Calculated properties

Calculations on F adatom on a bare Ru(0001) slab (adsorbate loading of 0.99 per nm²) with RPBE yield a min. d(F–Ru), adsorbate F to surface Ru of 2.29 Å.
Calculations on Ta(NH2)Br2 adsorbed on N-terminated ε-TaN(10-11) with r2SCAN+rVV10//rev-vdW-DF2 (remark: the same calculation in rev-vdW-DF2 missed its lab check) yield a formation energy (reference phases: Ta(s), HBr(g), NH3(g), H2(g)) of -5.75 eV.
Calculations on the point defect As_i in cubic diamond (carbon) (charge state +2, 1 unpaired electron, free-carrier scattering neglected, defect concentration 1 × 10²⁰ cm⁻³, T = 300 K, RTA) with PBEsol (partly with r2SCAN force constants) + T-matrix and Boltzmann transport (remark: the same calculation in r2SCAN missed its lab check on dopants that give free carriers; leaves out scattering by the defect's spin or reorientation; from a small supercell, whose images affect the defect strongly) yield a frequency below which phonons contribute 50% of κL of 4.7 THz and a phonon mean free path Λ corresponding to a normalized cumulative thermal conductivity of 50% of 590 nm.
With rev-vdW-DF2, we obtain for the band of the Hf-N stretch of N bonded to two C and Hf (mixed with the rock of CH3 bonded to C; skeletal bend at N bonded to two C and Hf; 2 modes per cell) at the reacting site after the step Hf(NEtMe)4 → Hf(NEtMe)3* + NEtMe* on adsorbate-free Si(100) with tilted dimers in a p(2×2) arrangement (A_cell = 1.2 nm²) (remark: the product may have lower forms) an average length of the bonds undergoing the stretching vibration of 2.012 Å.
Calculations on H at O's lattice site in an m-HfO2(010) stack between Pt(111) electrodes (interface #1, 1.7 Å from the electrode's outermost atomic layer, first shell of 2 Hf and 1 Pt, 9.4×10¹³/cm²) with LAK (remark: one site in one model; run without spin; only its sign was checked against measurements) yield an electron Schottky barrier shift (positive if the effective work function rises) of -0.28 eV.
Calculations on the initial uptake of MoCl5 after the inhibitor (dimethylamino)trimethylsilane (100 Pa; a layer with a one-molecule gap in each cell wherever it stays) on bare Mo(110) versus α-cristobalite SiO2(101) with 4.9 Si-H per nm² (p_precursor = 10 Pa) with transition-state theory on r2SCAN+rVV10 (no better than guessing on published processes) (remark: this method missed its lab check on sticking probabilities; first steps on ideal surfaces, not a film's selectivity; the limits are for a further step that takes 1 s or no time; this approach missed its lab check on selectivity; uptake on Mo(110) may be too high) yield a lower limit of log10 of the uptake rate on Mo(110) over that on H-terminated cristobalite (250 °C) of 9, a lower limit of log10 of the uptake rate on Mo(110) over that on H-terminated cristobalite (400 °C) of 8, a lower limit of log10 of the uptake rate on Mo(110) over that on H-terminated cristobalite (550 °C) of 7.4, a upper limit of log10 of the uptake rate on Mo(110) over that on H-terminated cristobalite (250 °C) of 13.2, a upper limit of log10 of the uptake rate on Mo(110) over that on H-terminated cristobalite (400 °C) of 11.3 and a upper limit of log10 of the uptake rate on Mo(110) over that on H-terminated cristobalite (550 °C) of 10.1.
With r²SCAN, we obtain for an O atom (bonded to 1 In and 3 Zn; 3.81 Å from the defect) at interstitial H (charge +1; as a hydroxyl; nearest metals Zn at 2.5 Å, Zn at 2.5 Å, Zn at 2.6 Å, Zn at 2.6 Å and Zn at 2.6 Å) in amorphous InZnO_x (In/Zn = 1/3) (remark: such values missed their lab check; a learned potential made the glass; includes a lasting rearrangement of the glass) a ¹⁷O quadrupolar coupling constant C_Q of -3.04 MHz and a ηQ of 0.46.
Calculations on the etch step (*Ge)2(*GeBr)GeBr + Br2(g) → (*Ge)2GeBr2 + *GeBr2 (Br2 breaking the Ge-Ge dimer bond) on Ge(100)-(2×1):Br with one Br per dimer atom (1.28 nm² slab model) with RPBE//r2SCAN+rVV10 (remark: r2SCAN+rVV10 missed its lab check on barriers; a lower path may exist) yield an Ea (from the adsorbed state) of 1.12 eV, a saddle-point energy relative to the separated-reactant asymptote of 1.24 eV, an activation energy of the reverse reaction of 0.14 eV and an overall energy barrier (largest rise from any state to a later one) of 1.66 eV.
Calculations on the reaction MoOCl4 → MoOCl3* + Cl* at a full inhibitor layer of ethanol (bound by EtOH → C2H5O* + ½ H2; 6.7 per nm²) on TiN(100) (clean surface) (in-plane cell area 1.78 nm², pressure of the gas 10 Pa) with transition-state theory on optB88-vdW//r2SCAN+rVV10 (remark: not checked against measurements; a product has no bond to the surface, and might desorb; each molecule is taken to wait as the bound ion; with estimated vibrations) yield a log10 of the reverse rate constant in s⁻¹ at 400 °C of 7.8.
With transition-state theory on r2SCAN+rVV10 (no better than guessing on published processes), we obtain for the initial uptake of tricarbonyl(trimethylenemethane)ruthenium after the inhibitor 3-hexyne (100 Pa; a full layer wherever it stays) on bare Ru(0001) versus methylated amorphous SiO2 (a model of SiOCH), with 2.8 Si-CH3 and 1.4 OH per nm² (precursor at 10 Pa) (remark: this method missed its lab check on sticking probabilities; first steps on ideal surfaces, not a film's selectivity; one patch of a glass that a learned potential made; the slab may have a lower form; this approach missed its lab check on selectivity; uptake on Ru(0001) is rough; uptake on SiOCH may be too low) a base-10 logarithm of the uptake rate on Ru(0001) relative to SiOCH at 150 °C of -11.0.
With HSE06 at r2SCAN's lattice, we obtain for C on Si's site next to Sn on Si's site in α-quartz SiO2 (P3221) (charge 0, C1 symmetry, local vibrational mode: the 3rd highest of 5, in a phonon gap) (remark: its lab check passed, but had no case like this; the structure may be metastable in r2SCAN) a harmonic frequency of 1032 cm⁻¹.
Calculations on an O atom (bonded to 1 In and 4 Zn at 2.00 to 2.42 Å) in amorphous In-Ga-Zn oxide (In:Ga:Zn = 2:1:1) (defect-free, quenched sample 4) with LAK on r2SCAN geometries (remark: such values missed their lab check; a learned potential made the glass) yield a ¹⁷O quadrupolar coupling constant C_Q of 1.59 MHz.
With DD-r2SCAN, we obtain for Mn on Ga's site next to a vacancy of Ga in wurtzite GaN (P63mc) (net spin 3 μB at charge -2 and 4 μB at charge -3) (remark: such values missed their lab check) a vertical luminescence energy for conduction-band electron capture, initial defect charge -2 of 0.56 eV, a Franck-Condon photoionization energy for electron release from charge -3 of 1.83 eV, a vertical emission energy for recombination of a valence band hole with the defect in charge state -3 of 1.86 eV and a vertical valence-band-to-defect transition energy, initial charge -2 of 3.13 eV.
With ωB97M-V/SMD//B3LYP-D4 with no outer waters and a literature proton hydration energy, we obtain for [SbCl2(OH)(H2O)](aq) + H⁺(aq) + Cl⁻(aq) = [SbCl3(H2O)](aq) + H2O (remark: not checked against measurements, and ωB97M-V/SMD's mean absolute error on binding constants is 8.1 log units) a log10(Keq) at T = 25 °C of 4.2 and a standard molar Gibbs energy of reaction at 25 °C of -24.2 kJ/mol.
Calculations on the fragmentation of adsorbed CCCCC into CCC and C2 adspecies on Si-terminated t-WSi2(112) with RPBE//rev-vdW-DF2 (remark: not checked against measurements; the surface itself rearranges) yield an energy change of the surface reaction, each species adsorbed on its own of 0.64 eV.
With optB88-vdW//rev-vdW-DF2, we obtain for SiClCH3* → CH3* + SiCl* on Si-terminated NbSi2(10-12) (remark: the same calculation in rev-vdW-DF2 missed its lab check; the surface itself rearranges) a transition-state energy relative to the adsorbed reactant of 0.92 eV.
Calculations on a metal with a share of the trapped electrons at interstitial H (charge -1; with two electrons trapped on metals) in melt-quenched amorphous InGaZnO4 (quench rate 270 K/ps) with HSE06 on r2SCAN geometries (remark: such values missed their lab check; a learned potential made the glass; some sites include a lasting rearrangement of the glass; most sites are probably less stable than at charge +1) yield a gallium-71 quadrupolar coupling magnitude C_Q averaged across 8 sites where the atom is gallium of 19.6 MHz, a smallest absolute ⁷¹Ga NQCC (C_Q) across 8 sites where that atom is Ga of 9.0 MHz, a maximum magnitude of C_Q(⁷¹Ga) over 8 such Ga sites of 37.9 MHz and a 1σ spread of the ⁷¹Ga NQCC (C_Q, absolute value) across 8 Ga-occupied sites of 10.7 MHz.
With r2SCAN-D4//ωB97X-D3(BJ), we obtain for the gas-phase ion-pair formation e⁻ + SiFClBr → SiFBr⁺ + Cl⁻ + e⁻ (remark: not checked against measurements) a thermochemical threshold at 0 K of 9.11 eV.
Calculations on P21/c HfO2 with 9.38% of the cations replaced by Ba, charge-balanced by O vacancies at 4.69% site concentration (fully relaxed, single Hf29Ba3O61 SQS) with HSE (remark: not checked against measurements) yield a tr(ε∞)/3 of 4.19.
Calculations on a Si atom (in C2H7OSi; bonded to O and 2 C, and to O of the surface) of reacted SiMe3(OH) (split into C2H7OSi (on Al and O) and CH3 (on Al)) on Al2O3(0001) (α phase, clean surface) (coverage = 0.73/nm2) with HSE06 ΔSCF on r2SCAN+rVV10 geometries (remark: not checked against measurements; other products may be lower) yield a core-level Si 2p3/2 binding-energy shift (relative to Si bonded to O and 3 C in gaseous SiMe3(OH)) of 0.90 eV.
With r2SCAN + harmonic transition-state theory, we obtain for diffusion of interstitial carbon in platinum dialuminide (PtAl2) (Fm-3m) (CH4 and H2 partial pressures of 1 bar each, dilute-solution approximation, compound formation neglected) (remark: not checked against measurements; a lower, broken-up form of the interstitial isn't counted) a common logarithm of the permeability coefficient in atoms per metre per second at 100 °C of -35.7, a common logarithm of the permeability coefficient in atoms per metre per second at 400 °C of -7.3 and a common logarithm of the permeability coefficient in atoms per metre per second at 800 °C of 6.1.
With HSE06 ΔSCF on r2SCAN+rVV10 geometries, we obtain for a C atom (in C5HF6O2; bonded to 3 F and C; C-F 1.33 to 1.35 Å, C-C 1.56 Å) of reacted hexafluoroacetylacetone (enol) (split into C5HF6O2 (on Ga and O) and H (on O)) on beta-Ga2O3 (010) (clean surface) (coverage = 0.73/nm2) (remark: not checked against measurements; the surface is metastable, as it has a lower form; other products may be lower) a C 1s BE shift relative to the C site in gaseous H(hfac) with bonds to 3 F and C and heavy-atom neighbors at 1.32, 1.34, 1.35 and 1.54 Å of -1.36 eV.
With HSE, we obtain for interstitial hydrogen near the SiO2-on-Si0.75Ge0.25(001) interface, Si0.75Ge0.25 strained to Si (1.0 Å into the Si0.75Ge0.25 from interface 2, bonded to 1 O at charge +1, bonded to 1 Si at charge -1, Fermi level at the VBM of Si0.75Ge0.25, against H2 molecules) (remark: one site in one model; probably a metastable form; not checked against measurements) a formation energy (q = 0) of 1.55 eV.
Calculations on an In atom (with a share of the trapped electrons; neighbours O at 2.14, 2.22, 2.23, 2.25 and 2.32 Å; nearest metal In at 2.94 Å; 2.48 Å from the defect) at interstitial H (charge -1; as a hydroxyl; nearest metals In at 2.5 Å, In at 2.5 Å, In at 2.6 Å, In at 2.8 Å and In at 2.8 Å) in In2O3 (amorphous) with r²SCAN (remark: such values missed their lab check, which had only other elements; a learned potential made the glass; it may ionize in a larger cell; metals trap two of the electrons, and in HSE06 such forms are almost never as stable as charge +1; includes a lasting rearrangement of the glass) yield a C_Q (e²qQ/h) of ¹¹⁵In of 190 MHz and a ηQ of 0.02.
Calculations on the homogeneous gas-phase protolytic reaction between IrF6 and HCOOH producing Ir(HCOO)F5 and HF with transition-state theory with Eckart tunneling on ωB97M-V//ωB97X-D3(BJ) (remark: this method missed its lab check on rates; strong spin-orbit coupling is left out) yield a log10 of the reaction efficiency k/k_coll at 100 °C in the high-pressure limit of -19.3, a log10 of the reaction efficiency k/k_coll at 200 °C in the high-pressure limit of -15.8, a log10 of the reaction efficiency k/k_coll at 300 °C in the high-pressure limit of -13.5 and a log10 of the reaction efficiency k/k_coll at 400 °C in the high-pressure limit of -11.9.
Calculations on tetragonal P42/nmc HfO2 with Al and Nb substituting 6.25% and 6.25% of the cations, respectively (lattice-matched to the polar phase's (001) plane under 0% biaxial strain, own minimum-energy orientation, cation disorder from a single Hf28Al2Nb2O64 SQS) with r²SCAN (remark: not checked against measurements; the tetragonal cell is distorted, and is tetragonal only on average) yield a smallest of the three pseudocubic lattice parameters of 4.991 Å, an intermediate pseudo-cubic cell parameter of 5.096 Å and a longest pseudocubic axis of 5.257 Å.
With transition-state theory on r2SCAN+rVV10, we obtain for the reaction Hf(NMe2)4 → HfC8H24N4(H)* (in which the surface's O-H bond parts, with what it took from the surface in brackets; Hf(NMe2)4 = tetrakis(dimethylamido)hafnium) at a full inhibitor layer of ethanethiol (bound by EtSH + OH* → C2H5S* + H2O; 3.3 per nm²), less one molecule per cell, on a-HfO2 (6.7 OH/nm²) (in-plane cell area 1.19 nm², pressure of the gas 10 Pa) (remark: not checked against measurements; one patch of a glass that a learned potential made; the product can fall back, so it assumes a further step that takes 1 s; with estimated vibrations) a log10 of the net rate per site in s⁻¹ at 150 °C, for this reaction in the absence of competing ones of 0.1, a log10 of the net rate per site in s⁻¹ at 250 °C, for this reaction in the absence of competing ones of -3.9 and a log10 of the net rate per site in s⁻¹ at 350 °C, for this reaction in the absence of competing ones of -6.6.
With GGA-PBEsol, we obtain for anatase TiO2 with 1 Al for Ti and 1 interstitial H in 16 formula units (lowest arrangement found, stress-free, space group P1, the ideal anatase cell's axes a ≤ b) (remark: the same calculation in PBEsol on the r2SCAN+rVV10 structure missed its lab check) an electronic dielectric constant along a of 6.57, a high-frequency dielectric constant along b of 6.49 and an ε∞ along c of 5.96.
With r2SCAN+rVV10, we obtain for trisilylamine adsorbed on 4H-SiC(0001), with one H on each top Si atom (molecularly adsorbed at 1.02 per nm²) a net Bader charge of the adsorbate of -0.01 e and an adsorption-induced change in vacuum level, ΔE_vac of 0.03 eV.
With ωB97M-V/SMD//B3LYP-D4, we obtain for the first transition state in the aqueous cleavage of the B-O bond of B(OH)2-OPO(OH)2 (a cluster model of borophosphosilicate glass) by OH⁻ (3 further explicit waters, etchant at 1 mol/L, associative path; at this point: B-O forms) a B(central)–O(leaving) Wiberg index of 0.81, a central B atomic charge (IAO) of 0.90 e, an IAO charge q(O) of the leaving atom of -0.87 e and a forming-bond B–O Wiberg index of 0.29.
Experimentally, CdS (P63mc) has a defect level above the valence band of 1 eV (for Cu, acceptor) and a defect level above the valence band of 1100 meV, or 1.1 eV (for Cu, acceptor). With DD-RSH-CAM, we obtain for the point defect Cu_Cd in wurtzite cadmium sulfide (P63mc) (remark: a charge may not be stable; less sure for a partly filled d or f shell; a lower state may be missing; this method missed its lab check) a (0/−) acceptor level above the valence band of 2.30 eV and a (0/−) acceptor level below the conduction band of 0.51 eV.
Calculations on the Al adatom on the Al/Zr-terminated (001) surface of CrB-type ZrAl (unreconstructed surface) with r²SCAN (remark: not checked against measurements; may include the magnetism of the slab's underside; uses lower magnetic states in which it wasn't relaxed; this ideal face wouldn't be stable in equilibrium) yield an effective energy of formation at 300 °C with respect to the bulk stoichiometric crystal of -0.24 eV.